Task: estimate the BEEF-vdW result for CsBa$_2$O$_6$At [R$\bar{3}$, rhombohedral].
Answer: average electron effective mass 0.80 m_0

Q: What does r2SCAN meta-GGA give for ordered In$_{0.5}$Al$_{0.5}$Se [C2/c, monoclinic]?
A: The average electron effective mass is 0.26 m_0.

Task: estimate the BEEF-vdW result for LiIrTe2 [R-3m].
Answer: average electron effective mass 0.48 m_0

Q: What does BEEF-vdW give for BeMgSi2As4 [I-42m]?
A: The average electron effective mass is 0.17 m_0.

Q: What does r2SCAN meta-GGA give for NaRbO2 [Imm2]?
A: The average electron effective mass is 0.72 m_0.

Task: estimate the r²SCAN+rVV10 result for Cs$_2$MnCl$_5$Br [I4mm, tetragonal] (remark: doubtful).
Answer: average electron effective mass 0.90 m_0

Q: What does r²SCAN+D3(BJ)-ATM give for ordered Sr$_2$Se$_{0.5}$S$_{2.5}$ [Cm, monoclinic] (remark: doubtful)?
A: The average electron effective mass is 0.47 m_0.

Task: estimate the HSE06 hybrid DFT result for ordered BeSe$_{0.5}$S$_{0.5}$ [Cmmm, orthorhombic].
Answer: average electron effective mass 0.44 m_0